First-principles data

formula  space group  theory  remark  energy of mixing from RuCu4Au4 and RuCo4Cu4 in the I4/mmm structure [meV/atom]
RuCoCu$_{4}$Au$_{3}$  Imm2  HSE  doubtful: it includes the strain energy of another functional's geometry  -19.59